First-principles data

## amorphous In-Ga-Zn oxide (In:Ga:Zn = 1:3:6), O atom (bonded to 3 Zn; 3.11 Å from the defect) at an O vacancy holding one H (charge -1; as H on metal; the missing O was bonded to 2 Ga and 1 Zn; nearest metals Ga at 1.7 Å, Zn at 1.9 Å, Ga at 2.5 Å, Zn at 3.2 Å and Ga at 3.3 Å)
LAK on r²SCAN geometries results
remark: such values missed their lab check; a learned potential made the glass; it may ionize in a larger cell; metals trap two of the electrons, and in HSE06 such forms are almost never as stable as charge +1
¹⁷O NMR quadrupolar coupling parameter C_Q: 4.33 MHz

## an extra Ga atom in silicon-rich hydrogenated amorphous silicon nitride (SiN:H) with 13% H, charge 0, mean over cells' lowest sites
r2SCAN results
remark: not checked against measurements; the glass is a bond-switching model
dissolution energy relative to bulk Ga: 1.80 eV
incorporation energy relative to an isolated Ga atom: -1.04 eV

## amorphous SiO2 with a surface OH concentration of 4.1 per nm², reaction O-H* + O-Sb(NMe2)2* → (O)2Sb(NMe2)* + HNMe2 (later ligand exchange; following O-H* + Sb(NMe2)3 → O-Sb(NMe2)2* + HNMe2; the grafted Sb is bonded to one O of the surface), cell cross-section 1.45 nm² parallel to the surface
r²SCAN+rVV10 results
remark: this method missed its lab check on barriers; may be largely strain; one patch of a glass that a learned potential made
forward activation energy: 0.22 eV
reverse reaction barrier relative to the adsorbed product state: 0.25 eV
energetic span δE, max(E_j − E_i) with state j after state i, desorption included: 0.85 eV

## reaction MoH2Cp2* → MoHCp2* + H* on Mo(110) precovered with 6.8 O per nm², 1.75 nm² of surface per periodic cell
harmonic transition-state theory on RPBE//rev-vdW-DF2 results
remark: an adsorbate's ring lies on the surface, and has nearly left its metal; may be too fast, as any rise to the separated fragments isn't counted
log10 of the forward rate coefficient in s⁻¹ at 200 °C: 11.6
log10 of the forward rate coefficient in s⁻¹ at 300 °C: 11.9
log10 of the forward rate coefficient in s⁻¹ at 400 °C: 12.1

## CdTe:Sb (F-43m, N_Sb = 4.5×10²⁰ cm⁻³, 3.12% of Te sites), periodic doping, neutral charge state, lattice vectors held at pristine r2SCAN+rVV10 values, SOC off
HSE06 on r²SCAN geometries results
remark: not checked against measurements
mean Sb-p state energy in the valence band, E − E_VBM: -0.45 eV
bottom of the Sb p level in the valence band (above the valence band edge): -0.45 eV
upper edge of the Sb p states within the valence band, referred to the VBM: -0.45 eV
percentage filling of the Sb-p level within the valence band: 100 %
share on Sb of the Sb p level in the valence band: 33 %

## amorphous Ga-Zn oxide (Ga:Zn = 2:1), O atom (neighbours Ga at 1.80 Å (which has 4 O), Ga at 1.87 Å (4 O), Ga at 2.07 Å (5 O)), defect-free, quenched sample 5, rearranged to a lower form, 1 eV broadening, energy scale calibrated to ZnO's measured peak
LAK with a full core hole on r²SCAN geometries results
remark: not checked against measurements; a learned potential made the glass
O K-edge absorption cross section at the 1st of 3 peaks: 0.87 Mb
σ_abs at O K-edge peak 2 of 3: 0.80 Mb
O K-edge XANES intensity at the top of peak 3 of 3 (as a cross section): 0.87 Mb

## β-ZrF4(100) with one added ZrF4 unit, reaction Zr(HCOO)3* + F* → ZrF(HCOO)3(g) at the added Zr atom (originally bonded to 6 F), 1.54 nm² cell
ωB97M-V//r²SCAN+rVV10 results
remark: not checked against measurements
energy change on desorption of the etch product: 3.65 eV

## gas-phase reaction Ru(C2H5)Cp(CO)2 + Si(OH)2(OSiH3)2 → Ru(OSi(OH)(OSiH3)2)Cp(CO)2 + C2H6, second reactant: a molecular model of a geminal silanol; surface modeled: silica
ωB97X-D3(BJ) results
length of the newly formed Ru–O bond in the first product: 2.06 Å
Ru–O Mayer bond order in the first product (new bond): 0.61
q_Hirshfeld(Ru) in product 1: 0.41 e
distance between the newly bonded H and C atoms in the second product: 1.10 Å
Mayer bond order of the new H-C bond in the second product: 0.98

## ordered ZnSe0.25S0.75 (space group P-43m, cubic), Re_{Zn} center, ordered alloy
DD-RSH-CAM results
remark: spin-orbit coupling matters here, and is left out; less sure for a partly filled d or f shell
trap level E_t − E_v (3+/2+): 0.36 eV
trap depth E_c − E_t (3+/2+): 3.35 eV
trap level E_t − E_v (2+/+): 0.97 eV
trap depth E_c − E_t (2+/+): 2.74 eV
trap level E_t − E_v (+/0): 1.94 eV
trap depth E_c − E_t (+/0): 1.77 eV

## 2H-tungsten disulfide, nearest-neighbor Cl_{S}–H_{i} pair, 2H polytype, at the measured lattice, charge -1, Cs symmetry, local vibrational mode: the highest of 5, mainly a stretch of W-H
r2SCAN results
H→D isotope shift of the defect's harmonic vibrational frequency: -391.0 cm^-1
harmonic frequency ratio r = ω(H)/ω(D) for deuterium substitution of the defect's hydrogen: 1.407

## (0001) face of wurtzite-structure ZnO after hydroxylation, carrying 5.6 OH bridges per nm², surface O atom (bonded to 2 H and Zn; donating 2 H bonds to O; 0.6 Å above the adsorbate-free surface's top heavy atom) beside reacted SiH2Cl2 (split into ClH2Si (on O) and Cl (on Zn)), surface concentration Γ = 0.92 nm⁻²
r²SCAN on r²SCAN+rVV10 geometries results
remark: the slab has an unscreened polarization field; other products may be lower
Bader effective charge of oxygen in the ground state: -1.35 e
Bader charge of O with the core hole (hole charge included): -0.87 e

## germanium (Ge) (space group Fd-3m, cubic), Co interstitial at the (111) CTB, charge state +1
r2SCAN results
m(Co) at the energetically preferred site within the fault: 1.57 μB
magnetic moment of the cobalt atom at a site remote from the fault plane: 1.76 μB

## one HF molecule on free-standing monolayer h-BN with a triangular 16-atom hole (ten B and six N) whose 12 rim atoms are replaced by O, the relaxed defect's two sides differ, and one is called the upper
RPBE-D3(0) on r²SCAN+rVV10 geometries results
remark: r2SCAN+rVV10 missed its lab check on the few such cases measured
physisorption adsorption energy at the upper-surface minimum, negative if favorable: -0.360 eV
adsorption energy (in its physisorption well on the way out below, negative if bound): -0.290 eV

## Zr4Al3 (space group P6/mmm), interstitial O next to a vacancy of Zr, vacancy on the 2e Zr site
r²SCAN + defect scattering theory results
remark: not checked against measurements
isotropic average of the dilute-limit defect resistivity per at.%: 44.1 μΩ cm per at.%
a-axis residual resistivity per atomic percent in the dilute limit: 53.3 μΩ cm per at.%
c-axis residual resistivity per atomic percent in the dilute limit: 25.6 μΩ cm per at.%

## amorphous In-Zn-O with In:Zn = 1:3, Zn atom (neighbours O at 1.92, 1.94 and 2.01 Å; H at 1.70 Å; nearest metal Zn at 2.70 Å; 1.7 Å from the defect) at an O vacancy holding one H (charge +1; as H on metal; the missing O was bonded to 2 In and 2 Zn; nearest metals Zn at 1.9 Å, Zn at 2.2 Å, In at 2.4 Å, In at 2.4 Å and Zn at 3.1 Å)
HSE06 on r²SCAN geometries results
remark: such values missed their lab check; a learned potential made the glass
⁶⁷Zn quadrupole coupling C_Q (eQV_zz/h): -11.3 MHz
EFG asymmetry parameter η: 0.50

## Ga2O3(010) (β phase) with a hydroxylated surface of 5.8 terminal and 5.8 bridging OH per square nanometre, etch step *Ga + *OH + HF(g) + H2O(g) → *Ga-F + H2O(g) + H2O(g) (HF turning OH into H2O, with H2O as the proton's relay), computational cell spanning 1.37 nm² in the surface plane
rev-vdW-DF2//r²SCAN+rVV10 results
remark: not checked against measurements; a barrierless path may exist; a better way to the gas may need less; a higher saddle may lie on the way; the saddle covers only a later part of the step
maximum energy increase from any state to any later state along the reaction path, counting desorption: 1.78 eV